Calculated properties

orthorhombic Ga5C (Aem2, No. 39) was studied in DFT (r2SCAN), where its ΔHf equals 0.0 eV atom⁻¹.

triclinic NiBiLa2O6 (P-1, No. 2) was studied in r²SCAN+U+rVV10, where its mass density equals 7.62 g/cm3.

A (001) slab of monoclinic V2Sc5MgLiN8 (P2/m, No. 10) was studied in DFT (r2SCAN), where its vacuum work function equals 3.0 eV.

Within r²SCAN+rVV10, ScB3S6 (Pa-3) is found to have a mass density of 2.77 g/cm3, a decomposition energy ΔEd (compound minus competing phases) of 80 meV/atom and a cohesive energy (E_coh) of 4.99 eV atom⁻¹.

Within r²SCAN+rVV10, orthorhombic NbSn3Te5 (Amm2, No. 38) is found to have a ΔHf of -0.4 eV atom⁻¹.

Within hybrid DFT (HSE06), monoclinic CuPO4 (P21/c, No. 14) (spin-unpolarized) is found to have a volume of 12 Å³ per atom.

Ta6NbBi (Pmm2) was studied in DFT (r2SCAN), where its net magnetization equals 0.0 Bohr magnetons per atom.

tetragonal ordered Hg0.2Zn0.8Se (I-4, No. 82) (light: lamp, lifetime: 1, gap: HSE06, bands: semilocal) was studied in AMSET (on r²SCAN's bands), where its electron mobility μn in the solar cell equals 419.4 cm² V⁻¹ s⁻¹ and its hole mobility μp in the solar cell equals 30.6 cm² V⁻¹ s⁻¹.

Within DFT (r2SCAN), cubic AlCo10B3 (Fm-3m, No. 225) is found to have a mass density of 7.79 g/cm3, a decomposition energy ΔEd (compound minus competing phases) of 65 meV/atom, a cohesive energy (E_coh) of 5.09 eV atom⁻¹ and a density of states at the Fermi level of 0.92 per eV per atom.

Within r²SCAN+rVV10, monoclinic MoMgF8 (P2/c, No. 13) is found to have a volume of 13 Å³ per atom.

monoclinic InMg2C (Cm, No. 8) was studied in DFT (r2SCAN), where its net magnetization equals 0.0 Bohr magnetons per atom.

Within PBEsol+DMFT at 600 K with a fixed double counting, paramagnetic, monoclinic Ti4NiMgN6 (P21/m, No. 11) (double counting: fixed, bands: pbesol, kelvin: 600) is found to have a PM-state E_gap (DMFT) of 0.0 eV, a correlation-induced mass enhancement calculated with DMFT of 2.48, a Sommerfeld coefficient γ per formula unit from DMFT of 43.1 mJ/(mol K²), a DMFT long-time local moment along one axis in the paramagnetic state, maximum over sites of 0.56 μ_B and a max. local √⟨m_z²⟩ (DMFT) of 1.38 μ_B.

Within DFT (r2SCAN), monoclinic Ga5CaSi3 (C2/m, No. 12) is found to have a volume of 20 Å³ per atom.

Within r²SCAN+rVV10, monoclinic Sc5Sb3Te12 (P2/m, No. 10) (spin-unpolarized) is found to have a ΔHf of -0.9 eV atom⁻¹.

Within DFT-PBEsol, tetragonal Co2SrP2 (I4/mmm, No. 139) is found to have a bulk modulus B of 93 GPa.

Within r²SCAN+rVV10, tetragonal Zr4Y4O5N4I6 (I-4m2, No. 119) is found to have a volume of 21 Å³ per atom.

Within r²SCAN+U, Lu2NiO4 (P-1) (remark: the magnetic order is undecided) is found to have a largest atom-resolved magnetic moment of 1.68 μ_B, a magnetic polarization J of 0.09 T and an energy of the lowest non-ferromagnetic order relative to the ferromagnetic state of -59 meV per magnetic atom.

trigonal VSc2N3 (P-3m1, No. 164) was studied in derived from VASP (r²SCAN) and from the RPA on formation and cohesion (on r²SCAN's orbitals), where its shift in formation energy E_f on going from DFT to RPA equals 0.15 eV atom⁻¹.

B-Nb2O5 (C2/c, No. 15) was studied in DFT (r2SCAN), where its mass density equals 5.22 g/cm3 and its cohesive energy (E_coh) equals 6.76 eV atom⁻¹. In experiments on it, the density is 5.29 g/cm³ (B, X-ray). In experiments on Nb2O5 (phase not stated), the cohesive energy is 6.79 eV per atom.

monoclinic ZrAlLaO5 (P21/c, No. 14) was studied in DFT (r2SCAN), where its ΔHf equals -3.6 eV atom⁻¹.

Within r²SCAN+U, Ti2RuO6 (P21/c) is found to have a largest atom-resolved magnetic moment of 1.14 μ_B, a magnetic polarization J of 0.00 T and an energy of the lowest non-ferromagnetic order relative to the ferromagnetic state of -101 meV per magnetic atom.

Within r²SCAN+U, rhombohedral MnCoNi3GeO8 (R3m, No. 160) is found to have a mass density of 5.74 g/cm3.

monoclinic SnZnAg2S3 (C2, No. 5) was studied in r²SCAN+rVV10, where its mass density equals 5.55 g/cm3, its decomposition energy ΔEd (compound minus competing phases) equals 49 meV/atom and its cohesive energy (E_coh) equals 3.41 eV atom⁻¹.

CoPdAu6 (Fm-3m) (double counting: fixed, bands: r2scan, kelvin: 600) was studied in r²SCAN+DMFT at 600 K with a fixed double counting, where its share of the density of states projected onto magnetic ions at the poorer gap edge in dynamical mean-field theory (0 if there is no gap or a wide band sets it) equals 0.00 %.

monoclinic SnCa4O5 (P21/m, No. 11) was studied in DFT (r2SCAN), where its volume equals 15 Å³ per atom.

Within r²SCAN+rVV10, orthorhombic Ru2MnSe5 (Cmc21, No. 36) is found to have a volume of 18 Å³ per atom.

Within r²SCAN+U, triclinic V2Fe3CoO10 (P1, No. 1) is found to have a volume of 11 Å³ per atom.

tetragonal NiCuKF6 (P4/nmm, No. 129) was studied in derived from the RPA on the spins' coupling (on r²SCAN+U's orbitals), where its energy gain of the best antiparallel spin arrangement over parallel alignment in the random phase approximation equals 225 meV per magnetic atom.

orthorhombic Al4Mo3Ti9 (Pmm2, No. 25) was studied in DFT (r2SCAN), where its bulk modulus B equals 138 GPa.

Within r²SCAN+DMFT at 600 K, orthorhombic VBeS3 (C2221, No. 20) (double counting: following, bands: r2scan, kelvin: 600) is found to have a relative spectral weight of the magnetic ions at the poorer edge of that gap of 71 %.

Within DFT (r2SCAN), Mg12Bi7Sb (R-3) is found to have a net magnetization of 0.0 Bohr magnetons per atom.

tetragonal Tc4Ta5Sr4K5O27 (P4/mmm, No. 123) was studied in DFT (r2SCAN), where its mass density equals 6.62 g/cm3, its decomposition energy ΔEd (compound minus competing phases) equals 25 meV/atom and its cohesive energy (E_coh) equals 6.09 eV atom⁻¹.